Simulation summary

According to HSE06, calcium titanium oxide (CaTiO3) (space group R-3) (on the lattice of CaZrO3) has a calculated direct band gap of 5.106 eV. In the lab, unstrained CaTiO3 (orthorhombic perovskite, Pnma) shows a smallest direct gap of 3.5 eV (Gamma-Gamma, approximate).